First-principles data

At the HSE06 level, the tetragonal Al1 Mg1 Pt2(100) surface in I4/mmm, tetragonal (10.2 Å thick film) shows an average DOS within approximately ±0.2 eV of the Fermi level of 0.342 states/eV per atom. At the HSE06 level, SrAu10Zn2 in P-1 shows an average DOS within approximately ±0.4 eV of the Fermi level of 0.247 states/eV per atom. According to SCAN+rVV10, W substituting for vanadium (W_V) in rhombohedral C5 Hf2 Nb2 V1 in R3m, rhombohedral (substituted fraction x = 1/4) (remark: doubtful: it includes the strain energy of another functional's geometry) has a substitutional energy of 0.95 eV. At the HLE16 level, the monoclinic N3 Sc1 W1(001) surface in P2₁/m, monoclinic (7.5 Å thick film) shows an EA of 4.91 eV. At the r²SCAN+D4 level, monoclinic Be2 Mg4 S1 Se2 Te3 in Cm, monoclinic shows a hole conductivity effective mass (directional harmonic mean) of 0.500 m_0 and a formation energy referenced to the Cm phases of BeMg₂Te₂Se and BeMg₂SeS₂ of -4.889 meV atom⁻¹. According to HSE06, a (110) film of Mn4FePtNi4 (about 9 Å thick (on the ordered crystal's own axes), with Co for the outermost Mn) has an average DOS within approximately ±0.2 eV of the Fermi level of 0.187 states/eV per atom, a spin polarisation in the vicinity of the Fermi level of -2.56 % and a maximum local spin moment of 4.124 μB. At the HSE06 level, the (11-20) surface of BaCaAs2 in P-6m2 (14.2 Å film) shows a surface formation energy of 0.78 J/m2. At the r²SCAN level, the neutral Na vacancy (V_Na) in tetragonal H4 Na2 Pd1 in I4/mmm, tetragonal (simulation box of 28 atoms) shows a total magnetization of the cell of 1 μB and a maximum local spin moment of 0.117 μB. At the BEEF-vdW level, the triclinic Au3 Ge2(100) surface in P1̄, triclinic (19.5 Å thick film) shows a work function of 4.79 eV. According to PBEsol, the (10-11) surface of CaMg6Zn6 in P6/mmm (4.2 Å film) has a surface formation energy of 0.93 J/m2. According to MACE-MPA-0 (machine-learned potential), neutral Ru on the Co site (Ru_Co) in cubic Co1 Ga1 Ru1 Ta1 in F4̄3m, cubic (32-atom supercell, referenced to the pure elements) has a defect formation enthalpy ΔH_f of -0.50 eV. At the DD-RSH-CAM level, trigonal Er1 K3 O8 V2 in P3̄m1, trigonal (remark: doubtful) shows a theoretical width of the largest electronic gap close to E_F of 6.818 eV. At the PBEsol+DMFT level, monoclinic Mo1 S5 Se3 Ti2 Zr1 in Cm, monoclinic shows a largest persistent d-electron local moment in the paramagnet of 1.151 μB and a maximum equal-time d-shell moment of 2.060 μB. According to PBEsol, tetragonal Bi1 F1 Sr1 Zn1 in P4/nmm, tetragonal has a mean atomic volume of 22.2 Å^3/atom. According to MACE-MPA-0 (machine-learned potential), orthorhombic Co3 Mn1 Ni5 Pt7 in Imm2, orthorhombic has a ΔE_f of -0.11 eV/atom. At the r²SCAN level, Pt substituting for Pd (Pt_Pd) in triclinic Cu13 Pd2 in P1̄, triclinic (substituted fraction x = 1/4) shows a unit cell dimension a of 5.704 Å, a unit-cell edge length b of 5.789 Å, a lattice parameter c of 6.289 Å, an average distance from the dopant site to its 12 nearest neighbors of 2.601 Å and a volume change per atom of 0.189 %. According to r²SCAN, the tetragonal Cs1 K2 O4 Os1(100) surface in I4̄m2, tetragonal (16.0 Å thick film) has an IP of 3.23 eV. According to HSE06, a (010) thin film of Ag3 F7 Mn1 (~11 Å thick, indexed on the ordered crystal's axes, outermost Ag replaced by Na) has a maximum local spin moment of 2.705 μB. At the HSE06 level, Zr5V2C2N5 in P1 shows an average DOS within approximately ±0.4 eV of the Fermi level of 0.270 states/eV per atom. According to HSE12, the monoclinic Al1 Ga2 Li3 O6(010) surface in Cm, monoclinic (9.2 Å thick film) has an EA of 3.32 eV. According to HSE06, the tetragonal Ga1 In2 P2 Sb1(100) surface in I4̄m2, tetragonal (8.4 Å thick film) has a theoretical E_g of 1.15 eV. At the HSE06 level, the tetragonal Ga2 La1 Ni1 Ru1(100) surface in P4/nmm, tetragonal (4.3 Å thick film) (remark: doubtful: it includes the strain energy of another functional's geometry) shows a surface formation energy of 1.11 J/m2. At the r²SCAN level, Au substituting for Rh in Mg2RhAl3 in R-3m (1 in 4) shows a unit cell dimension a of 5.289 Å, a lattice parameter c of 12.58 Å, an average distance from the dopant site to its 6 nearest neighbors of 2.651 Å and a volume change per atom of 1.692 %. At the r²SCAN level, the tetragonal Pd2 Ti3(110) surface in P4/mmm, tetragonal (8.0 Å thick film) (remark: doubtful: two programs disagree under PBEsol) shows a maximum local spin moment of 1.357 μB. According to PBEsol, the neutral Te vacancy (V_Te) (next to 3 Ca and 3 Sr) in monoclinic Ca3 La1 Sr2 Te6 in C2/m, monoclinic (36-atom supercell, referenced to the pure elements) has a defect formation enthalpy ΔH_f of 3.99 eV. At the PBEsol level, orthorhombic Co1 Fe4 Ir7 in Cmmm, orthorhombic (remark: not the ground state) shows an average DOS within approximately ±0.4 eV of the Fermi level of 1.247 states/eV per atom, a spin polarisation in the vicinity of the Fermi level of 2.27 %, an arithmetic mean of the Voigt and Reuss shear moduli of 173.6 GPa, a Hill-averaged Young's modulus of 420.2 GPa, a highest Γ-point phonon frequency of the simulation cell of 264.6 cm⁻¹ and a maximum local spin moment of 2.016 μB. At the r²SCAN level, the orthorhombic Ga1 Ir1 Sc1(100) surface in Pnma, orthorhombic (12.6 Å thick film) shows an average distance from each atom to its closest neighbor of 2.559 Å, a film thickness measured between the outermost atomic centers of 11.91 Å and a separation of the closest pair of atoms of 2.473 Å. According to GW (G0W0 from r²SCAN), Se substituting for S (Se_S) (site 2 of 3) in monoclinic As2 S5 in C2/c, monoclinic (5% Se-doped) has a theoretical width of the largest electronic gap close to E_F of 2.311 eV and a theoretical highest occupied to lowest unoccupied eigenvalue gap of 2.311 eV. As measured, undoped As2 S5 (amorphous) has an optical gap of 2.2 eV (optical absorption edge). At the r²SCAN+SOC level, the orthorhombic C1 Ga1 V3(110) surface in Cmcm, orthorhombic (8.5 Å thick film) shows an average DOS within approximately ±0.2 eV of the Fermi level of 0.730 states/eV per atom. At the r²SCAN0 level, monoclinic Cd2 Mg2 Se5 Te3 Zn4 in Pm, monoclinic (remark: doubtful: it includes the strain energy of another functional's geometry) shows a formation energy referenced to the R3m phases of MgCdZn₂Te₄ and MgCdZn₂Se₄ of 36.06 meV atom⁻¹. At the HISS level, the (100) surface of K3VO4 in I-42m (5.6 Å film) shows an IP of 5.19 eV. According to r²SCAN, orthorhombic Fe1 La2 Ru1 Si4 in Amm2, orthorhombic has a theoretical E_g of 0.00 eV.